{"compound": "otherwise adsorbate-free GaSb(110) surface", "system": "reaction AsH2C(CH3)3(g) + Cl* → AsHC(CH3)3* + HCl(g) (exchange with a surface group; the molecule's H atom bonds to the surface group's Cl atom, and the rest of the molecule stays on the surface) at a surface Ga atom, H bonded to a neighbouring Sb, A = 1.58 nm² per cell", "method": "ωB97M-V//r2SCAN+rVV10", "remark": "not checked against measurements", "E_ads of the unreacted molecule (negative = bound) [eV]": -1.27, "E(separated products) − E(separated reactants) [eV]": 0.43, "reaction energy excluding product desorption (separated reactants to adsorbed products) [eV]": -0.03, "energy needed to release the adsorbed product into the gas phase [eV]": 0.46}
{"compound": "LiF(100) slab", "system": "ligand transfer F* + SiBr4 → Br* + SiFBr3, which hands Br to a top Li atom (originally bonded to 5 F), 1.18 nm² surface cell", "method": "ωB97M-V//r2SCAN+rVV10", "remark": "not checked against measurements", "adsorption energy E_ads prior to reaction, with negative values for exothermic adsorption [eV]": -0.45, "energy of reaction between the separated reactants and the separated products [eV]": -0.26, "E(adsorbed products) − E(separated reactants) [eV]": -0.75, "energy of the desorbed gaseous product relative to its adsorbed state [eV]": 0.50}
{"compound": "β-Si3N4(0001) with 6.0 NH2 and 6.0 NH per nm²", "system": "etch step (*N)2(*NH)SiF + HF(g) → (*N)2SiF2···*NH2 (HF adding across the Si-N back bond (to *NH)), 1.50 nm² cell", "method": "ωB97M-V//r2SCAN+rVV10", "remark": "not checked against measurements", "adsorption energy E_ads prior to reaction, with negative values for exothermic adsorption [eV]": -0.66, "reaction energy relative to the separated reactants [eV]": 0.25, "reaction energy from the separated reactants to the product, at the best site found [eV]": 0.21}
{"compound": "hydroxylated α-Al2O3(0001), with 5.1 terminal OH and 5.1 bridging OH per nm²", "system": "reaction O-H* + WF6 → O-WF5* + HF (first ligand exchange), 1.37 nm² supercell", "method": "HSE06-D3(BJ)//r2SCAN+rVV10", "remark": "not checked against measurements", "binding energy of the reactant to the surface (negative if bound) [eV]": -0.95, "net energy change from isolated reactants to isolated products [eV]": -0.84, "energy change on going from infinitely separated reactants to surface-bound products, before any desorb [eV]": -1.75, "energy change on desorption of the product molecule (adsorbed → gas) [eV]": 0.92}
{"compound": "SiO2(101) (α-cristobalite, 4.9 single silanols/nm²)", "system": "reaction Ge-O-H* + Sn(NMe2)4 → Ge-O-Sn(NMe2)3* + HNMe2 (next cycle's ligand exchange; following O-H* + GeCl4 → O-GeCl3* + HCl and then O-GeCl3* + H2O → O-GeCl2(OH)* + HCl and then O-GeCl2(OH)* + H2O → O-GeCl(OH)2* + HCl and then O-GeCl(OH)2* + H2O → O-Ge(OH)3* + HCl; the grafted Ge is bonded to one O of the surface), 1.63 nm² supercell", "method": "HSE06-D3(BJ)//r2SCAN+rVV10 with a ωB97M-V cluster correction", "remark": "not checked against measurements", "binding energy of the reactant to the surface (negative if bound) [eV]": -1.58, "net energy change from isolated reactants to isolated products [eV]": -1.16, "energy change on going from infinitely separated reactants to surface-bound products, before any desorb [eV]": -1.94, "energy change on desorption of the product molecule (adsorbed → gas) [eV]": 0.77}
{"compound": "otherwise clean InP(111)A-2×2", "system": "reaction AsH3(g) + CH3* → AsH2* + CH4(g) (exchange with a surface group; the molecule's H atom bonds to the surface group's C atom, and the rest of the molecule stays on the surface) at a surface In atom, a neighbouring P bears H, 1.80 nm² cell", "method": "RPBE//r2SCAN+rVV10", "remark": "not checked against measurements", "E_ads of the unreacted molecule (negative = bound) [eV]": 0.00, "E(separated products) − E(separated reactants) [eV]": -1.09, "reaction energy excluding product desorption (separated reactants to adsorbed products) [eV]": -0.99, "energy needed to release the adsorbed product into the gas phase [eV]": -0.10}
{"compound": "otherwise H-covered 4H-SiC(0001)", "system": "reaction H(g) + CH3* → CH2* + H2(g) (abstraction by a radical) at a surface Si atom, a neighbouring Si bears H, 0.98 nm² cell", "method": "HSE06-D3(BJ)//r2SCAN+rVV10", "remark": "not checked against measurements", "E_ads of the unreacted molecule (negative = bound) [eV]": -0.03, "reaction energy excluding product desorption (separated reactants to adsorbed products) [eV]": -0.07, "energy needed to release the adsorbed product into the gas phase [eV]": 0.05}
{"compound": "otherwise Cl-covered Ge(001)-2×1", "system": "reaction SnCl2(g) → SnCl2* (addition to dangling bonds; the Sn atom bridges the two sites) at the two atoms of one dimer (bare Ge and bare Ge), 2.56 nm² cell", "method": "rev-vdW-DF2//r2SCAN+rVV10", "remark": "not checked against measurements; one of the step's bonds has already formed", "E_ads of the unreacted molecule (negative = bound) [eV]": -0.63}